Calculations on vacant O site near the boundary between non-crystalline HfO₂ and non-crystalline SiO₂ (3.1 Å from interface 1 in a-SiO₂, coordinated by 2 Si) with HISS (remark: one site in one model; shallow levels aren't counted) yield a q(E_F = E_VBM), a-HfO₂ of 2 e and a stable charge state at the CBM of amorphous HfO₂ of -2 e. With HISS, we obtain for an O vacancy near the interface of amorphous HfO2 on amorphous Al2O3 (0.5 Å into the amorphous HfO2 from interface 2, at a site bonded to 1 Al + 3 Hf) (remark: one site in one model; shallow levels aren't counted; a lower structure may be missing) a q(E_F = E_VBM), a-HfO₂ of 2 e and a stable charge state at the CBM of amorphous HfO₂ of -2 e.